First-principles data

ordered Cd0.5Hg0.5Te0.875Se0.125 (P3m1) was studied in GGA-PBEsol, where its excess enthalpy over a mechanical mixture of P3m1 CdHgTe2 and P3m1 CdHgSe2 equals 0.934 meV per atom. Within GGA-PBEsol, ordered Cd0.5Hg0.5Te0.5Se0.5 (Pm) is found to have an excess enthalpy over a mechanical mixture of P3m1 CdHgTe2 and P3m1 CdHgSe2 of 7.331 meV per atom.